First-principles data

Crystal, System, Method, Remark, "Et − Ev (0/-1), a-InGaZnO4 [eV]", Depth of the (0/-1) defect level below the conduction band edge of amorphous InGaZnO4 [eV], "Et − Ev (0/-1), a-SiO2 [eV]", Depth of the (0/-1) defect level below the conduction band edge of amorphous SiO2 [eV]
hydrogen interstitial close to the amorphous SiO2/amorphous InGaZnO4 interface, "site in a-SiO2 at 0.3 Å from interface no. 2, bound to 1 O in the +1 state and to 1 In plus 1 Zn in the -1 state", HSE06, "one site in one model; one charge is only metastable; the H stays a proton, with its electrons on the stack's own atoms; a charge may be bound only by the small cell; this method missed its lab check", 3.36, -0.74, 4.50, 2.97